Formula & Symmetry & Case & Method & Remark & Result \\
\hline
Sr$_2$TiRuO$_6$ & I4/m, No. 87 & (001) biaxial strain, ε$_∥$ = +1.6%, ε$_⊥$ = 0 & LAK & - & density of states within about 0.2 eV of the Fermi level 0.219 states/eV per atom; spin polarisation near the Fermi level -100 %; largest spin moment on one atom 1.492 μB \\
Ag$_2$CoSn & Fm$\bar{3}$m, No. 225 & - & LDA & - & density of states within about 0.2 eV of the Fermi level 1.517 states/eV per atom; mean Fermi velocity 1.932 10⁵ m/s; spin polarisation near the Fermi level -79.12 %; largest spin moment on one atom 1.527 μB \\
NbAg & P4/nmm & +0.5% biaxial strain in the (001) plane & r2SCAN & - & density of states within about 0.2 eV of the Fermi level 0.722 states/eV per atom; mean Fermi velocity 4.252 10⁵ m/s; energy relative to the unstrained cell 0.586 meV/atom; mean in-plane stress, positive in tension 1.105 GPa \\
Ta$_3$NbWMo$_3$ & Cmm2, No. 35 & ε$_{biax}$ = +0.5% in the (001) plane & AM05 & - & density of states within about 0.2 eV of the Fermi level 0.665 states/eV per atom; energy relative to the unstrained cell 0.808 meV/atom; mean in-plane stress, positive in tension 1.714 GPa \\
VPtS$_2$Se$_2$ & C2/m, No. 12 & - & r2SCAN & - & density of states within about 0.2 eV of the Fermi level 0.414 states/eV per atom; spin polarisation near the Fermi level 60.26 %; largest spin moment on one atom 1.483 μB \\
CoRhNiAl3 & P4mm & on the lattice of IrRhNiAl3 & BLYP & - & density of states within about 0.2 eV of the Fermi level 0.448 states/eV per atom; spin polarisation near the Fermi level 10.93 %; largest spin moment on one atom 0.519 μB \\
VReS2Se2 & P3m1 & on the lattice of TaReS2Se2 & TPSS & doubtful: the cells may be in different spin or electronic states, so their differences needn't come from the stated change & density of states within about 0.2 eV of the Fermi level 0.677 states/eV per atom \\
EuMg$_2$Sb$_2$ & P$\bar{3}$m1, No. 164 & pressure: 6 GPa & PBE & doubtful & density of states within about 0.2 eV of the Fermi level 0.370 states/eV per atom; spin polarisation near the Fermi level 89.24 % \\